Calculated properties

hexagonal La2O3 (space group P-3m1), Gd on La's site by r2SCAN (remark: this charge state isn't settled) => distance from the Gd atom to its nearest neighbour, O (charge -1) 2.23 Å, displacement of the Gd atom from the lattice site (charge -1) 0.08 Å
ferroelectric LiTaO$_3$ (space group R3c, no. 161), lithium-site gadolinium (Gd$_{Li}$) by HSE06 => distance from the Gd atom to its nearest neighbour, O (charge +2) 2.19 Å, displacement of the Gd atom from the lattice site (charge +2) 0.42 Å